First-principles data

We ran MS1 on the (110) surface of BaSrAl2 (space group Cmcm) (13.1 Å film) and found that its work function φ is 2.7 eV.
When I substituting for Se (site 1 of 5) in Hf3ZrS3Se5 (space group P1) (1 in 10) is calculated with LDA (remark: doubtful), the net μ_spin per cell is 0.001 Bohr magnetons and the maximum local spin moment is 0.000 Bohr magnetons.
We ran LDA on trigonal S3SeSnTa (space group P3m1) (remark: doubtful) and found that its density of states within about 0.4 eV of the Fermi energy is 0.303 states/eV per atom.
We ran HSE06 on the (010) surface of LaCrS3 (space group Pnma) (5.7 Å film) and found that its γ_surf is 1.0 J/m^2.
When Fe3Pt4Ni4 (space group Immm) is calculated with SevenNet-0 (machine-learned potential) (remark: doubtful: it relaxed to a cell whose proportions differ from the given one's by over 8%), the atomic volume is 13 Å³/atom.
We ran HSE06 on tetragonal Ga4NbTiV4 (space group P4/m) and found that its calculated band gap E_g is 0.0 eV.
When Pd4Pt2CoAl2 (space group Cm) is calculated with PBEsol, the atomic volume is 14 Å³/atom.
We ran PBEsol on the Ag_Mn^0 defect in monoclinic Ag2MgMnO4 (space group P2/m) (32-atom cell, from the pure elements) and found that its energy of formation is 5.9 eV.
We ran r2SCAN on the Sr_Ba defect in rhombohedral BaCu2Rh (space group R3m) (1 in 8) and found that its density of states within about 0.4 eV of the Fermi energy is 0.532 states/eV per atom.
We ran LDA on Pb substituting for Si in Mn5Si3-type Zr5Si3 (space group P63/mcm) (5.56% Pb) and found that its density of states within about 0.4 eV of the Fermi energy is 0.546 states/eV per atom.
When tetragonal TiW2 (001) (space group I4/mmm) (14.2 Å film) is calculated with WC, the density of states within about 0.2 eV of the Fermi energy is 1.216 states/eV per atom.
We ran HSE06 on rhombohedral C2NbV2 (11-20) (space group R-3m) (10.5 Å film) and found that its calculated band gap E_g is 0.0 eV.
We ran vdW-DF3-opt1 on the (110) surface of ScZr4Cu (space group P4/mmm) (8.9 Å film) and found that its density of states within about 0.2 eV of the Fermi energy is 1.477 states/eV per atom.
We ran rSCAN on trigonal BMg2 (space group P-3m1) (remark: doubtful: it includes the strain energy of another functional's geometry) and found that its formation energy per atom is -0.1 eV per atom.
We ran LDA on the (001) surface of CdHgTe2 (space group Pnma) (18.0 Å film) and found that its VBM depth below vacuum is 5.1 eV.
We ran r2SCAN+D3(BJ)-ATM on trigonal Br6InSnV (space group P312) and found that its calculated width of the largest electronic gap close to E_F is 1.446 eV and its calculated energy gap between occupied and unoccupied states is 0.000 eV.
We ran r2SCAN+D3(BJ) on monoclinic As4Bi3SbSe4 (space group Cm) (remark: doubtful: the cell and its end members may not have kept one structure) and found that its mixing energy relative to BiAsSe and SbAsSe in the C2/m structure is 1.075 meV/atom.
We ran PBEsol on the v_Li^0 defect in orthorhombic LiNOTi (space group Pmmn) (32-atom cell, from the pure elements) and found that its energy of formation is 3.8 eV.
We ran MACE-MPA-0 (machine-learned potential) on monoclinic NiSc3Zn2 (space group P2/m) and found that its Voigt–Reuss–Hill shear modulus is 43.56 GPa, its Hill-averaged Young's modulus is 109.8 GPa, its isotropic Poisson ratio (VRH) is 0.260, its longitudinal sound speed in the polycrystalline material is 5.146 km/s, its shear sound speed (polycrystalline) is 2.929 km/s and its Debye temperature derived from elastic moduli is 372.1 K.
We ran MS2 on SrSiS3 (space group Pm-3m) and found that its density of states within about 0.4 eV of the Fermi energy is 0.370 states/eV per atom.
We ran LDA on the v_Sn^0 defect in monoclinic GeSe8Si2Sn (space group C2) (48-atom cell, from the pure elements) (remark: doubtful: it includes the strain energy of another functional's geometry) and found that its energy of formation is 4.0 eV.
When GdFeC2 (space group Amm2) is calculated with MACE-MPA-0 (machine-learned potential), the formation energy per atom is -0.3 eV per atom.
When a (11-20) film of In2Ga2P3As (about 10 Å thick (on the ordered crystal's own axes), with Sb for the outermost As) is calculated with HSE06, the calculated band gap E_g is 1.9 eV.
When the v_Sn^0 defect (site 1 of 2) in orthorhombic InSn3Ti12 (space group Pmmm) (32-atom cell) is calculated with r2SCAN, the density of states within about 0.4 eV of the Fermi energy is 1.475 states/eV per atom.